Calculated properties

- methylated a-SiO2 (SiOCH model) with 2.8 Si-CH3 and 1.4 OH per nm², reaction WF6 → WF5* + F* (opening one of the surface's Si-O bonds), 1.45 nm² cell, gas at 10 Pa: transition-state theory on HSE06-D3(BJ)//r2SCAN+rVV10 (remark: r2SCAN+rVV10 missed its lab check on sticking probabilities; one patch of a glass that a learned potential made; the product can fall back, so it assumes a further step that takes 1 s; the slab may have a lower form; with estimated vibrations) log10 of net reaction events per site per second at 150 °C, disregarding competing reactions -15.2, log10 of net reaction events per site per second at 250 °C, disregarding competing reactions -14.9, log10 of net reaction events per site per second at 350 °C, disregarding competing reactions -14.7, log10 of net reaction events per site per second at 450 °C, disregarding competing reactions -14.5